At the r2SCAN+rVV10 level, RuNb2O7 (No. 1) shows a cell volume per atom of 11.5 Å³/atom.

According to r²SCAN, AgIrS2 (P21/m) has a cell volume per atom of 19.6 Å³/atom.

At the r²SCAN level, Cu3HfO5 (No. 4) shows a cell volume per atom of 11.0 Å³/atom.

According to r²SCAN, Sr3Y2P4 (No. 12) has a cell volume per atom of 27.6 Å³/atom.